Computed values

crystal	case	functional	remark	result
non-crystalline In–Ga–Zn oxide with [In]:[Ga]:[Zn] = 2:1:1	O atom (bonded to 2 In and 1 Ga; to 3 In and 1 Ga without the defect; 2.81 Å from the defect) at interstitial H (charge -1; as a hydroxyl; nearest metals In at 2.6 Å, In at 2.6 Å, Ga at 2.6 Å, In at 3.0 Å and In at 3.1 Å)	HSE06 on r²SCAN geometries	such values missed their lab check; a learned potential made the glass; it may ionize in a larger cell; metals trap two of the electrons, and in HSE06 such forms are almost never as stable as charge +1; includes a lasting rearrangement of the glass	quadrupole coupling C_Q of ¹⁷O -3.86 MHz
amorphous InGaZnO4 of low density (5.24 g/cm³)	O atom (bonded to 1 In and 2 Ga; to 2 In and 2 Ga without the defect; 2.92 Å from the defect) at an O vacancy holding two H (charge +2; as one H on metal and a hydroxyl; the missing O was bonded to 2 In and 2 Zn; nearest metals Zn at 1.9 Å, Zn at 2.0 Å, In at 2.3 Å, In at 2.7 Å and Ga at 3.5 Å)	HSE06 on r²SCAN geometries	such values missed their lab check; a learned potential made the glass	quadrupole coupling C_Q of ¹⁷O -2.57 MHz
non-crystalline In–Ga–Zn oxide with [In]:[Ga]:[Zn] = 1:3:2	O atom (bonded to 1 In, 1 Ga and 2 Zn; 2.92 Å from the defect) at interstitial H (charge -1; as H on metal; nearest metals Zn at 1.7 Å, In at 1.8 Å, Ga at 2.8 Å, In at 3.2 Å and Zn at 3.2 Å)	HSE06 on r²SCAN geometries	such values missed their lab check; a learned potential made the glass; the structure isn't a minimum in HSE06; usually not the lowest form at this charge	quadrupole coupling C_Q of ¹⁷O -3.68 MHz
non-crystalline In–Ga–Zn oxide with [In]:[Ga]:[Zn] = 4:1:1	O atom (bonded to 4 In; 2.92 Å from the defect) at interstitial H (charge -1; as a hydroxyl; nearest metals In at 2.4 Å, Zn at 2.5 Å, In at 2.5 Å, In at 2.8 Å and In at 2.9 Å)	r²SCAN	such values missed their lab check; a learned potential made the glass; metals trap two of the electrons, and in HSE06 such forms are almost never as stable as charge +1; includes a lasting rearrangement of the glass	quadrupole coupling C_Q of ¹⁷O -2.38 MHz; field-gradient asymmetry η 0.63